First-principles data

compound  symmetry  case  theory  remark  elastic Debye temperature θD [K]  observed
VRuCo₂  P4/mmm, tetragonal  -  DFT-PBEsol  -  579.3  -
KHfS₂  R-3m, rhombohedral  -  DFT (r2SCAN)  -  328.4  -
InAl₂As₃  Cc, monoclinic  -  MACE-MPA-0+D3(BJ) (machine-learned potential)  -  292.6  -
GaAlBSb₃  Cm, monoclinic  -  PET-OMAD-S (machine-learned potential)  -  284.6  -
Zn3MnO4  Pmmm  -  rigid-ion Morse (force field)  -  596.0  -
MgNi₂  Pnma, orthorhombic  -  DFT (r2SCAN)  -  436.5  -
MnNi2Ga3  P4/mmm  -  DFT (r2SCAN)  not the ground state  346.0  -
NbIr  P4/mmm, tetragonal  -  DFT-PBEsol  -  370.8  -
LaAlSe2  Cm  -  PET-OMat-S (machine-learned potential)  -  278.3  -
SrPb₂Te₃  P-3m1, trigonal  -  DFT-PBEsol  -  185.3  -
Rb₂CaF₂I₂  I4/mmm, tetragonal  -  DFT (r2SCAN)  -  196.6  -
Cr₅Fe  Cmmm, orthorhombic  -  DFT-PBEsol  -  588.8  -
Sn₃Si₃N₈  C2, monoclinic  -  PET-OMat-S+D3(BJ) (machine-learned potential)  -  539.6  -
Mg₂HgCdSe₄  P3m1, trigonal  -  DFT-PBEsol  -  184.6  -
cubic double perovskite barium magnesium tungstate  -  -  DFT (r2SCAN)  -  472.2  -
wurtzite MgS  P63mc  started as wurtzite  DFT (r2SCAN)  -  378.1  -
CaB₂Se₄  Cccm, orthorhombic  -  DFT-PBEsol  -  305.5  -
SrN₆  Fddd, orthorhombic  -  DFT (r2SCAN)  -  356.9  -
scandium niobate  C2/c, monoclinic  -  SevenNet-0 (machine-learned potential)  -  483.5  -
Ti₂GaN  R-3m, rhombohedral  -  DFT (r2SCAN)  -  601.0  -
Mg₂LuSbO₆  R3, rhombohedral  -  BEEF-vdW  -  529.1  -
MgCuInTe₃  Cm, monoclinic  -  hybrid DFT (HSE06)  -  195.9  -
rutile tin dioxide  P4₂/mnm, tetragonal  -  DFT (r2SCAN)  -  548.5  Debye temperature = 554.8 K (rutile, 298 K, from elastic constants, Hill average of measured single-crystal constants)
Mg₂Zn₃S₂Se₃  Imm2, orthorhombic  -  DFT (r2SCAN)  -  295.8  -